DFT results

We ran r²SCAN+rVV10//rev-vdW-DF2 on the reaction Sc(cyclo[CCHCHCHCH])Cp2* → ScCp2* + cyclo[CCHCHCHCH]* on Sc/Si-terminated ScSi(010) (axes c < a < b) (remark: this method puts whole depositions too far uphill; an adsorbate's ring lies on the surface, and has nearly left its metal) and found that its reaction energy at infinite separation of the adsorbed species is 0.13 eV.

When the reaction Rh(C2H4)2(acac)* + O* → Rh(C2H4)2* + CH3C(O)2CHC(CH3)O* on Rh(100) (acac: acetylacetonate) is calculated with RPBE//rev-vdW-DF2 (remark: this method puts whole depositions too far uphill), the reaction energy at infinite separation of the adsorbed species is -0.30 eV.

When the reaction Zr(MeCp)2* → Zr(cyclo[C(CH2)CHCHCHCH])(MeCp)* + H* on Al-terminated D023-ZrAl3(110) is calculated with r²SCAN+rVV10//rev-vdW-DF2 (remark: this method puts whole depositions too far uphill), the reaction energy at infinite separation of the adsorbed species is 0.49 eV.

We ran optB88-vdW//rev-vdW-DF2 on the reaction cyclo[C(CH3)CH(O)CHCHCH]* + O* → cyclo[C(CH3)CH(O)CHCCH]* + OH* on Ir(100) (remark: not checked against measurements) and found that its reaction energy at infinite separation of the adsorbed species is 0.33 eV.

When CH3OH(a) → CH3O(a) + H(a) on Ru(0001) precovered with 1.3 2,3-dimethylbutadiene/nm² (1.59 nm² cell, dmbd: 2,3-dimethylbutadiene) is calculated with r²SCAN+rVV10//rev-vdW-DF2 (remark: not checked against measurements), the reaction energy at infinite separation of the adsorbed species is -0.71 eV.

When the etch step SF4(g) → 2 F (each on 1 In) + SF2 (on 1 As) (SF4 breaking its S-F bond) on bare InAs(110) (1.57 nm² cell) is calculated with RPBE//r²SCAN+rVV10 (remark: not checked against measurements), the product energy with respect to the separated reactants is -0.73 eV.

We ran r²SCAN+rVV10//rev-vdW-DF2 on the reaction Al(Me-amd)Cl2* → Al(Me-amd)Cl* + Cl* on Al-terminated Ni2Al3(10-11) (Me-amd: N,N'-dimethylacetamidinate) (remark: this method puts whole depositions too far uphill) and found that its reaction energy at infinite separation of the adsorbed species is -0.33 eV.

When the CH3OH* → CH2OH* + H* elementary reaction on Si-terminated ZrSi2 ((021) facet, axes c < a < b) is calculated with rev-vdW-DF2 (remark: not checked against measurements), the reaction energy at infinite separation of the adsorbed species is -0.69 eV.

We ran rev-vdW-DF2 on the reaction NH* → H* + N* on Al/Co-terminated CoAl(110) precovered with 6.6 AlCl per nm² (0.91 nm² cell) (remark: not checked against measurements) and found that its reaction energy at infinite separation of the adsorbed species is 0.09 eV.

When surface decomposition of CH3CHCH* to CH3CCH* + H* on the Al termination of NiAl(100) is calculated with r²SCAN+rVV10//rev-vdW-DF2 (remark: not checked against measurements), the reaction energy at infinite separation of the adsorbed species is -0.27 eV.

When the reaction HfH(cyclo[CCHCHCHCH])Cl* → HfH(cyclo[CCHCHCHCH])* + Cl* on Hf/N-terminated HfN(100) is calculated with RPBE//rev-vdW-DF2 (remark: this method puts whole depositions too far uphill), the reaction energy at infinite separation of the adsorbed species is 0.47 eV.

When the reaction O2* → 2 O* on Si-terminated HfSi(210) (axes b < c < a) is calculated with optB88-vdW//rev-vdW-DF2 (remark: not checked against measurements), the reaction energy at infinite separation of the adsorbed species is -5.56 eV.

When the reaction H2Se(g) → SeH* + H* (dissociative adsorption) at facing atoms of two dimer rows (bare Si and bare Si) on clean Si(001)-(2×1) (cell cross-section 2.36 nm² parallel to the surface) is calculated with RPBE//r²SCAN+rVV10 (remark: not checked against measurements; a state with two lone dangling bonds may have a lower, spin-polarized form), the E_rxn (product vs. separated reactants) is -1.71 eV.

When the reaction Zn-O + HCl → Zn-Cl + H-O of one molecule with one Zn-O bond in ZnSnO3 glass (at one 2 Å bond picked for a low transition state and for a low product, with the attacked Zn bonded to 4 O, and the leaving O to 1 Zn and 2 Sn at angles of 102° and 117° to the bond) is calculated with PBE0-D3(BJ) on r²SCAN+rVV10 geometries (remark: the same calculation in r2SCAN+rVV10 missed its lab check on reaction energies; a learned potential made the glass; other bonds change too; the search is unsure in glasses with a metal; the molecule falls apart with no barrier; includes a lasting rearrangement of the glass), the overall reaction energy from the free gas molecule and guest-free glass to the product (negative if downhill) is -0.80 eV.

We ran rev-vdW-DF2 on r²SCAN+rVV10 geometries on the reaction Si-CH3 + CH3OH → Si-OCH3 + CH4 of one molecule with one Si-CH3 bond in Si22C22O33H66 model of organosilicate glass (SiCOH) with a methyl-to-silicon ratio of 1 (at a typical Si–C linkage of 1.84 Å, target Si bonded to 3 O and 1 C, leaving C to 3 H and 1 Si, with Si–C–X angles of 110°, 111° and 112°) (remark: the same calculation in r2SCAN+rVV10 missed its lab check on reaction energies; the glass is a bond-switching model) and found that its reaction energy E_rxn (w.r.t. the isolated molecule and bare glass, by-product outgassed, negative if downhill) is -1.10 eV.

When the reaction Si-C + HBr → Si-Br + H-C of one molecule with one Si-C bond in H-free amorphous silicon oxycarbide with 9 at.% C (Si42C10O64 model) (Si–C 1.89 Å, one bond taken as typical, target Si linked to 2 O and 2 C, outgoing C linked to 4 Si at 82°/112°/120° to the bond) is calculated with PBE0-D3(BJ) on r²SCAN+rVV10 geometries (remark: the same calculation in r2SCAN+rVV10 missed its lab check on reaction energies; the glass is a bond-switching model), the overall reaction energy from the free gas molecule and guest-free glass to the product (negative if downhill) is 1.26 eV.

We ran rev-vdW-DF2 on AlH(CH3)2Cl* + RuCl3* -> Al(CH3)2Cl* + RuHCl3* on Al/Ru-terminated RuAl (110) (remark: this method puts whole depositions too far uphill) and found that its reaction energy at infinite separation of the adsorbed species is -0.66 eV.

When the reaction O-Sc(C5H5)2* + H2O → O-Sc(C5H5)(OH)* + CpH (co-reactant's ligand exchange; following O-H* + ScCp3 → O-Sc(C5H5)2* + CpH; the grafted Sc is bonded to one O and one OH of the surface) on OH-terminated α-cristobalite SiO2(101) with 4.9 OH nm⁻² as single silanols (calculated in a cell of 1.63 square nanometers) is calculated with rev-vdW-DF2//r²SCAN+rVV10 (remark: not checked against measurements), the ΔE_rxn (separated reactants → separated products) is 0.27 eV, the ΔE from infinitely separated reactants to infinitely separated products for the best of the sites tested is -0.49 eV, the ΔE_rxn from separated reactants to products still adsorbed on the surface is -0.51 eV and the energy cost of releasing the product molecule from the surface into the gas phase is 0.78 eV.

When the etch step *Co + *F → CoF(g) (the Co is an adatom, and takes F from the terrace) on Co(0001) with 1.2 F/nm² on the terrace (simulation cell with a 0.84 nm² cross-section parallel to the surface) is calculated with rev-vdW-DF2//r²SCAN+rVV10 (remark: not checked against measurements; its electronic state is in doubt), the reaction energy to the adsorbed product in its most stable configuration found is -0.33 eV.

When the reaction O-H* + O-TaCl4* → (O)2TaCl3* + HCl (later ligand exchange; following O-H* + TaCl5 → O-TaCl4* + HCl; the grafted Ta is bonded to one O and two OH of the surface) on hydroxyl-terminated α-Al2O3(0001), 15.3 bridging OH per nm² (cell cross-section 1.37 nm² parallel to the surface) is calculated with RPBE//r²SCAN+rVV10 (remark: not checked against measurements), the E_rxn to fully separated products is 0.00 eV, the overall reaction energy to separated products, best site found is -0.18 eV, the E_rxn, adsorbed final state, no desorption is 0.04 eV and the E_des (product) is -0.04 eV.

When the ligand transfer O* + CF4 → O-CF3* + F*, which hands F to a top In atom (originally bonded to 5 O) on (111)-oriented bixbyite In2O3 with a clean surface (simulation cell with a 1.78 nm² cross-section parallel to the surface) is calculated with HSE06-D3(BJ)//r²SCAN+rVV10 (remark: not checked against measurements; the ligand ends on another atom), the product energy with respect to the separated reactants is -1.79 eV.

When the reaction O-H* + SiH2Cl2 → O-SiH2Cl* + HCl (first ligand exchange) on β-Ga2O3(010) with a hydroxyl coverage of 5.8 terminal plus 5.8 bridging OH per nm² (calculated in a cell of 1.37 square nanometers) is calculated with rev-vdW-DF2//r²SCAN+rVV10 (remark: not checked against measurements), the ΔE from infinitely separated reactants to infinitely separated products for the best of the sites tested is -0.43 eV.

When the reaction SiH3CH3* → CH3* + SiH3* on Si-terminated NbSi2(10-12) precovered with 7.8 CH3 per nm² (1.53 nm² cell) is calculated with rev-vdW-DF2 (remark: not checked against measurements; the surface itself rearranges; the layer rearranges into a higher form than its reference, and a lower one may exist; may include a further rebuilding of the surface), the reaction energy at infinite separation of the adsorbed species is 0.41 eV.

When the reaction Cu(CH3)* → Cu* + CH3* on Al/Cu-terminated η2-CuAl(001) (axes b < c < a) is calculated with rev-vdW-DF2 (remark: this method puts whole depositions too far uphill), the reaction energy at infinite separation of the adsorbed species is 0.09 eV.

We ran r²SCAN+rVV10//rev-vdW-DF2 on the reaction Al(CH3)I* → Al(CH3)* + I* on Al/Cu-terminated θ-CuAl2(101) (remark: this method puts whole depositions too far uphill) and found that its reaction energy at infinite separation of the adsorbed species is -0.26 eV.

We ran rev-vdW-DF2//r²SCAN+rVV10 on the etch step *TiCl2 + *Cl → TiCl3(g) (the Ti is an adatom, and takes Cl from the terrace) on Ti(0001) with 3.4 Cl per nm² on its terrace (1.19 nm² cell) (remark: not checked against measurements; its electronic state is in doubt; r2SCAN+rVV10's magnetism here may be an artefact) and found that its energy of reaction to the adsorbed products, desorption energy not included is 0.50 eV and its reaction energy to the adsorbed product in its most stable configuration found is 0.34 eV.